{"compound": "Ca2AuN", "space_group": "R3m", "method": "GGA-PBEsol", "formation energy per atom [eV atom⁻¹]": -0.8}
{"compound": "Ag2HgGeTeS3", "space_group": "Cm", "method": "r²SCAN", "formation energy per atom [eV atom⁻¹]": -0.2}
{"compound": "KAlC2O6", "space_group": "R-3", "method": "SevenNet-0 (machine-learned potential)", "formation energy per atom [eV atom⁻¹]": -2.0}
{"compound": "Na2ZnSnSTe3", "space_group": "Cm", "method": "r²SCAN", "formation energy per atom [eV atom⁻¹]": -0.7}
{"compound": "Mg2HgGe", "space_group": "Fm-3m", "method": "BLYP", "formation energy per atom [eV atom⁻¹]": -0.2}
{"compound": "Y5Te", "space_group": "P4/mmm", "method": "AM05", "remark": "doubtful: it includes the strain energy of another functional's geometry", "formation energy per atom [eV atom⁻¹]": -0.4}
{"compound": "RbNa2As", "space_group": "Fm-3m", "method": "AM05", "formation energy per atom [eV atom⁻¹]": -0.3}
{"compound": "ordered GeS0.4Se0.6", "space_group": "I4/mmm", "method": "PET-MAD-S 1.6 (machine-learned potential)", "formation energy per atom [eV atom⁻¹]": -0.1}
{"compound": "Ca2ScAuO6", "space_group": "Fm-3m", "method": "MACE-MPA-0 (machine-learned potential)", "formation energy per atom [eV atom⁻¹]": -2.1}
{"compound": "GaB3N4", "space_group": "Cm", "method": "RPA@r²SCAN", "formation energy per atom [eV atom⁻¹]": -0.8}
{"compound": "Nb6GePt", "space_group": "Pm-3", "method": "r²SCAN", "formation energy per atom [eV atom⁻¹]": -0.4}
{"compound": "Hf2Zr2N3", "space_group": "I4/mmm", "method": "optB86b-vdW", "remark": "doubtful: it includes the strain energy of another functional's geometry", "formation energy per atom [eV atom⁻¹]": -1.7}
{"compound": "VWB4", "space_group": "Immm", "method": "r²SCAN", "formation energy per atom [eV atom⁻¹]": -0.4}
{"compound": "LiYC", "space_group": "F-43m", "method": "RPA@r²SCAN", "formation energy per atom [eV atom⁻¹]": -0.3}
{"compound": "Mg4IrPdGe2", "space_group": "P-6m2", "method": "HSE", "formation energy per atom [eV atom⁻¹]": -0.6}
{"compound": "La2Y2Sn2O", "space_group": "I4/mmm", "method": "LAK", "remark": "doubtful: it includes the strain energy of another functional's geometry", "formation energy per atom [eV atom⁻¹]": -1.5}